compound; system; theory; remark; result
AuZn in contact with Si(001); -; r2SCAN with HSE06 band edges; this method failed its lab check; "electron barrier 0.66 eV; hole barrier 0.46 eV"
cubic CdSe(110) on TiCoSb(110); -; r2SCAN+rVV10; -; "work of separation 1.84 J/m²; shortest distance across 2.37 Å; interface dipole 0.11 eV"
P21/c Pt5Se4(001) on P-1 Te3SeO8(001); -; r2SCAN+rVV10 with HSE06 band edges; this method failed a lab check: a barrier's change between two metals on one substrate; "electron barrier 1.88 eV; hole barrier 2.04 eV"
Pm-3m LaMg(110) on R3m BaTiO3(11-20); -; r2SCAN+rVV10 with HSE06 band edges; this method failed a lab check: a barrier's change between two metals on one substrate; "electron barrier 0.24 eV; hole barrier 3.43 eV"
V3Sb on 3C-SiC(001); -; r²SCAN; -; interface energy 2.40 J/m²
PbSnO3/Y0.5Bi0.5ScO3 on NdScO3(001); -; a dielectric-dependent hybrid with spin–orbit coupling; -; "hole barrier from the first layer into the second -0.245 eV; calculated first layer's gap 3.064 eV; calculated second layer's gap 4.202 eV"
iron substituted for gallium or indium at the interface between In₀.₂₅Ga₀.₇₅N and the GaN(0001) substrate; 2.85 x 10^14 cm^-2; HSE; a nearly equal site gives another shift; "segregation energy (from the interior of GaN) -0.05 eV; segregation energy (from the interior of In0.25Ga0.75N) 0.02 eV; partition energy (inside In0.25Ga0.75N less inside GaN) -0.07 eV; shift of the band offsets (In0.25Ga0.75N less GaN) -0.03 eV"
BaSi in contact with ZnO(101̄0); -; r2SCAN with HSE06 band edges; this method failed its lab check; "electron barrier -0.05 eV; hole barrier 2.55 eV"
V(100)/Sr₄As₂O(001) contact; -; r2SCAN+rVV10 with HSE06 band edges; this method failed a lab check: a barrier's change between two metals on one substrate; "electron barrier -0.03 eV; hole barrier 1.77 eV"
R3m ZrCl2(0001) on R-3 MgTiO3(0001); -; r2SCAN+rVV10; -; "work of separation 0.36 J/m²; shortest distance across 2.73 Å; interface dipole -0.37 eV"
HfN in contact with GaP(110); -; r²SCAN; -; interface energy 1.24 J/m²
Ta₂C in contact with InAlAs₂(001); -; r²SCAN; -; interface energy 1.39 J/m²